Computed values

Within PET-OMat-S (machine-learned potential), Sr4Te3 (11-20) in No. 166 (11.5 Å film) is found to have a surface energy σ of 0.43 J/m².
Within DFT (PBEsol), Sc7Ge2Te2 (010) in No. 44 (13.7 Å film) is found to have a surface energy σ of 1.55 J/m².
The (110) surface of Nb5Pd4Au in P4/mmm (7.9 Å film) was studied in PET-OMAD-S (machine-learned potential), where its surface energy σ equals 2.22 J/m².
La2Y3 (0001) in No. 166 (14.5 Å film) was studied in DFT (r2SCAN), where its surface energy σ equals 1.06 J/m².